When Al(C2H5)3(g) + 12 Ti(CH3)Cl3(g) → Ti3Al(s) + 9 TiCl4(g) + 9 C2H2(g) + 33/2 H2(g) is calculated with ωB97M-V with measured sublimation enthalpies and rev-vdW-DF2's formation energy of the solid (remark: this method missed its lab check), the ΔH_r at 298 K is 24.02 eV.
We ran r2SCAN on a Zn atom (bonded to 5 O; to 4 O without the defect; 3.87 Å from the defect) at an O vacancy holding two H (charge 0; as two H on metals; the missing O was bonded to 2 Ga and 1 Zn; nearest metals Ga at 1.8 Å, Zn at 2.0 Å, Zn at 3.0 Å, Zn at 3.1 Å and Ga at 3.2 Å) in a-GaZnO (Ga:Zn = 1:1) (remark: not checked against measurements; a learned potential made the glass; includes a lasting rearrangement of the glass; with the core hole its sign may differ) and found that its initial-state ΔBE(Zn 1s) vs. the Zn mean in the defect-free film is 0.27 eV and its initial-state ΔBE(Zn 1s) vs. the same atom without the defect is -0.14 eV.
When 1L SnGeSeTe (SnS-type, top Ge/Te, bottom Sn/Se) (displacement switched to the zigzag direction, polar lattice kept) is calculated with PBEsol (remark: not checked against measurements), the energy measured from that of the polar phase is 1.71 meV per 4-atom cell.
We ran r²SCAN ΔSCF on r²SCAN+rVV10 geometries on a C atom (in C6H18N3Ti; bonded to 2 H, N and C; one of 2 alike) of the adsorbed product of the step N-Ti(NEtMe)3* + NH3 → N-Ti(NH2)(NEtMe)2* + HNEtMe (earlier: Ti(NEtMe)4 binds at N-H and loses NEtMe as HNEtMe) on TiN(111), with a full layer of NH in the places of the next N (coverage 1.08 per nm²) (remark: not checked against measurements; an idealized termination; the product may have lower forms) and found that its initial-state part of the C 1s shift (relative to C bonded to 2 H, N and C in gaseous Ti(NEtMe)4, after adding the adsorbate-free surface's work function) is -0.87 eV.
We ran r²SCAN+rVV10 on the band of the O-H stretch of OH bonded to Ge (one mode per cell) at the reacting site after the step O-H* + HfCl4 → O-HfCl3* + HCl on OH/H-terminated Ge(100)-(2×1) (one of each per dimer, all OH on the same side of the dimer row) (1.3 nm² surface cell) (remark: the product may have lower forms) and found that its average length of the stretching bonds is 0.964 Å and its Cartesian force constant of the bonded pair projected onto the bond axis is 49.1 eV/Å².
When Y on Al's site next to Zn on Al's site in alpha-Al2O3 in R-3c (charge -1) is calculated with r2SCAN, the 2-atom average of the O net atomic charge (Bader) at 1.5 Å from the defect center is -1.54 e, the Bader charge on a single O atom at 2.3 Å from the defect centre is -1.64 e, the Bader charge on a single O atom at 2.4 Å from the defect centre is -1.64 e, the Bader charge on a single O atom at 2.6 Å from the defect centre is -1.59 e, the Bader charge on a single Al atom at 2.7 Å from the defect centre is 2.52 e and the Bader charge on a single O atom at 2.8 Å from the defect centre is -1.62 e.
We ran collision theory for hard spheres 5 Å across on the isolated-molecule (gas-phase) reaction Al(N(CH3)2)3 + HBr → Al(N(CH3)2)2Br + HN(CH3)2 (remark: not checked against measurements; no saddle was found, and the real rate may be far lower; the pair may be trapped as a complex) and found that its base-10 logarithm of an upper limit to the limiting high-pressure rate constant k_∞ in cm³ molecule⁻¹ s⁻¹ at 100 °C is -9.5, its base-10 logarithm of an upper limit to the limiting high-pressure rate constant k_∞ in cm³ molecule⁻¹ s⁻¹ at 200 °C is -9.5, its base-10 logarithm of an upper limit to the limiting high-pressure rate constant k_∞ in cm³ molecule⁻¹ s⁻¹ at 300 °C is -9.4 and its base-10 logarithm of an upper limit to the limiting high-pressure rate constant k_∞ in cm³ molecule⁻¹ s⁻¹ at 400 °C is -9.4.
When the band of the symmetric C-H stretch of CH2 bonded to C and Ir (mixed with the antisymmetric C-H stretch of CH3 bonded to C; one mode per cell) at the reacting site after the step ZnEt2 → ZnEt* + Et* on clean Ir(111) (1.0 nm² surface cell) is calculated with PBEsol (remark: not checked against measurements; the product may have lower forms), the I_IR per cell (E ⊥ surface) is 1.4 km/mol.